compound; case; theory; remark; BE(O 1s) relative to E_vac of the surface prior to adsorption (single-line experimental calibration) [eV]; E_B(O 1s) − E_B(substrate O 1s) [eV]
hydroxyl-covered monoclinic HfO2(001) with a bridging OH density of 7.6 × 10¹⁴ cm⁻²; O atom (bonded to H and O, and to Hf of the surface) of intact adsorbed H2O2, coverage 0.95 per nm²; PBEsol ΔSCF on r²SCAN+rVV10 geometries; "its lab check passed, but had no case like this; less sure, as electrons probably drifted into a level that the hole pulls down"; 539.91; 4.51
α-cristobalite SiO2(101) surface with 4.9 single silanol groups per nm²; "surface O atom (bonded to Si, and to In of the adsorbate; 0.3 Å below the adsorbate-free surface's top heavy atom) beside the adsorbed product of the step O-InMe2* → O-In(CH2)* + CH4 (earlier: InMe3 binds at O-H and loses Me as CH4), coverage 0.61 per nm²"; PBEsol ΔSCF on r²SCAN+rVV10 geometries; "its lab check passed, but had no case like this; the product may have lower forms"; 536.66; -1.28